Q: What does PBEsol give for a neutral vacant Ta site (site 2 of 3) in Ta6AlSiC4 (No. 187) (48 atoms per supercell, pure elements as reference)?
A: The formation energy is 3.6 eV.

Q: What does SevenNet-0+D3(BJ) (machine-learned potential) give for a neutral Se vacancy (site 2 of 2) in CdZnSe2 (Pmc21) (32-atom cell, from the pure elements)?
A: The formation energy is 2.8 eV.

Q: What does LDA give for the neutral Cd self-interstitial in MgCdZnTe3 (No. 156) (24 atoms per supercell, pure elements as reference) (remark: doubtful: it includes the strain energy of another functional's geometry)?
A: The formation energy is 1.7 eV.

Task: estimate the PET-OMAD-S (machine-learned potential) result for a neutral vacant N site in hafnium nitride (HfN) (No. 194) (N-rich limit, 36-atom supercell).
Answer: formation energy 3.4 eV

Q: What does MACE-MPA-0 (machine-learned potential) give for a neutral Sb vacancy (site 1 of 2) in a sheet of GeSb2STe3 (28-atom cell, from the pure elements)?
A: The formation energy is 0.7 eV.

Q: What does r2SCAN give for neutral antisite N on the C sublattice in TaNbCN (No. 156) (36 atoms per supercell, pure elements as reference)?
A: The formation energy is -2.2 eV.

Task: estimate the LDA result for a neutral vacant Mg site in MgIr2O4 (No. 227) (28 atoms per supercell, pure elements as reference) (remark: doubtful: it includes the strain energy of another functional's geometry).
Answer: formation energy 3.7 eV

Q: What does MACE-MPA-0 (machine-learned potential) give for a neutral H interstitial in HfZr3O8 (I-42m) (24-atom cell, from the pure elements)?
A: The formation energy is 0.7 eV.

Task: estimate the AM05 result for a neutral vacant Cd site (next to 4 S) in ordered CdS0.4Se0.4Te0.2 (No. 119) (30 atoms per supercell, pure elements as reference) (remark: doubtful: it includes the strain energy of another functional's geometry).
Answer: formation energy 3.6 eV

Q: What does PBE+rVV10L give for a neutral vacant C site (site 3 of 3) in Ta4C3 (No. 160) (C-rich limit, 28-atom supercell) (remark: doubtful: it includes the strain energy of another functional's geometry)?
A: The formation energy is 0.7 eV.

Q: What does PET-OMat-S (machine-learned potential) give for a neutral vacant W site (site 1 of 2) in ordered W0.75Mo0.25Si2 (No. 10) (24 atoms per supercell, pure elements as reference)?
A: The formation energy is 3.6 eV.

Q: What does MACE-MPA-0 (machine-learned potential) give for a neutral O vacancy (site 2 of 6) in Al3GaO6 (Cm) (40-atom cell, from the pure elements)?
A: The formation energy is 7.0 eV.